## ordered Ba0.5Sr0.5TiO3 (space group I4mm)
DFT (PBE) results
electron effective mass m*: 0.63 mₑ

## MoSeTe (space group Pnma)
rVV10 results
remark: doubtful
electron effective mass m*: 0.59 mₑ

## Hf2TiS6 (space group C2/m)
GLLB-SC results
remark: doubtful
electron effective mass m*: 0.81 mₑ

## tungsten disulphide (space group P63/mmc), sheet, 1L
rev-vdW-DF2 results
electron effective mass m*: 0.31 mₑ

## ordered InAl0.5Ga0.5O3 (space group R3)
DFT (PBE) results
electron effective mass m*: 0.21 mₑ

## Ga6AsN5 (space group P31m)
DFT (PBEsol) results
electron effective mass m*: 0.13 mₑ

## Ca4CTeI2 (space group C2/m)
DFT (PBE) results
electron effective mass m*: 0.49 mₑ

## BiSbAsPO10 (space group P1)
DFT (PBEsol) results
electron effective mass m*: 0.85 mₑ

## Pb4SnSeTe3S (space group Imm2)
DFT (PBE) results
electron effective mass m*: 0.14 mₑ

## CsRbH4P2O8 (space group Pm)
DFT (r2SCAN) results
electron effective mass m*: 0.50 mₑ

## As2PN5 (space group Cm)
GLLB-SC results
electron effective mass m*: 0.33 mₑ

## beta-gallium(II) selenide, sheet, 2L
DFT-LDA results
electron effective mass m*: 0.13 mₑ

## CaMg3Te8 (calcium magnesium telluride) (space group R-3)
DFT (PBE) results
electron effective mass m*: 0.56 mₑ

## HfGe2SiO8 (space group Pm)
r2SCAN+rVV10 results
electron effective mass m*: 0.45 mₑ

## ordered La2Hf0.5Ti1.5O7 (space group R-3m)
DFT (PBEsol) results
electron effective mass m*: 1.04 mₑ

## lead(II) selenide (space group Cmcm), sheet, 2L
rev-vdW-DF2 results
remark: doubtful
electron effective mass m*: 0.12 mₑ